Computed values

We ran r2SCAN+rVV10 on GeOSe [P21/c] and found that its magnitude of the O quadrupole coupling constant is 7.47 MHz, its highest nuclear quadrupole resonance frequency of oxygen is 2.14 MHz, its Vzz at the Se nucleus is -43.9 ×10²¹ V/m² and its (Vxx − Vyy)/Vzz at the Se site is 0.44.
When orthorhombic BaAgScSe₂S [Cmcm] is calculated with r²SCAN, the band gap pressure coefficient is -27.7 meV/GPa, the calculated slope of Eg versus the natural logarithm of volume is 1.50 eV, the calculated direct band gap deformation potential ∂Eg,dir/∂ln V is 0.96 eV and the B is 54.3 GPa.
We ran r²SCAN on orthorhombic Ca₃SiAs₄ [Pnma] and found that its formation energy is -0.95 eV per atom.
We ran r²SCAN on monoclinic MgZnGa [C2/m] and found that its average partial charge on magnesium by Bader partitioning is 1.58 e, its average partial charge on zinc by Bader partitioning is -0.67 e and its average partial charge on gallium by Bader partitioning is -0.91 e.
When AgZnInF6 [P-31c] is calculated with HSE, the calculated direct gap Eg^dir is 3.57 eV and the calculated Eg (with SOC) is 3.50 eV.
When tetragonal CaMgB₁₂ [P4/mmm] is calculated with r2SCAN shifted to the HSE06 gap, the calculated absorption edge offset above Eg is 1.79 eV, the E_onset (direct absorption, α = 10/μm) is 3.31 eV, the α_dir(589 nm) is 0.27 per μm and the ideal solar cell efficiency for a 0.5 μm thick absorber with direct absorption only is 4.1 %.
When triclinic C₁₇H₁₃F₄NO [P1̄] is calculated with r2SCAN+rVV10, the Vzz at the O nucleus is 16.6 ×10²¹ V/m², the (Vxx − Vyy)/Vzz at the O site is 0.51, the magnitude of the O quadrupole coupling constant is 10.2 MHz, the highest nuclear quadrupole resonance frequency of oxygen is 2.94 MHz, the Vzz at the N nucleus is -7.14 ×10²¹ V/m² and the (Vxx − Vyy)/Vzz at the N site is 0.33.
We ran r²SCAN on Ni4CBi2 [I4/mmm] and found that its density of states at the Fermi energy is 0.47 per eV per atom.